| Crystal | System | Method | Remark | Energy of formation of a W self-interstitial [eV] |
|---|---|---|---|---|
| W self-diffusion along the coincidence interface of W(110) with Al-terminated α-Al2O3(0001) | near-coincidence 11:4 cell, rotated through 7.1°, Al2O3 layer under 3% and -3.4% in-plane strain | RPBE | the same calculation in r2SCAN missed its lab check; an idealized interface; metastable, as the host can rebuild around the defect; the cell's two interfaces act on each other across the thin layer | 0.46 |